At the PBEsol level, Cu3Te2 (P-3m1) shows a N(E) within ~0.2 eV of E_F of 0.329 states/eV per atom, a VRH shear modulus G of 24.50 GPa, a Hill Young's modulus E_H of 66.90 GPa, a c11 of 104.5 GPa, a c12 of 71.99 GPa and a c13 of 62.72 GPa.

At the PBEsol level, YLaInSn (No. 216) (keeping the CaLaInSn lattice) shows a calculated band gap E_g of 0.00 eV.

According to DD-PBE0, ZnO has a calculated smallest direct gap of 2.421 eV. As measured, it has a band gap of 3.3 eV (hexagonal).

According to PET-MAD-S 1.6 (machine-learned potential), ordered In0.5Al0.5Sb (No. 156) has a volume per atom of 32.1 Å³ per atom.

According to AM05, HfTaAg (No. 129) has a volume per atom of 18.3 Å³ per atom.

At the HSE06 level, BaSrCdAs2 (No. 36) ((001) in-plane biaxial strain of -3%) shows a volume per atom of 29.8 Å³ per atom.

At the r²SCAN level, CaSc2SnO6 (No. 146) (keeping the CaY2SnO6 lattice) shows an average nearest-neighbor distance of 2.145 angstrom and an average Sc-site bond length (6 nearest neighbors) of 2.220 angstrom.

According to PET-MAD-S 1.6 (machine-learned potential), Ru3LiSi2 (P4/mmm) (remark: without LO-TO splitting) has an ω_max(Γ) of 477 cm-1.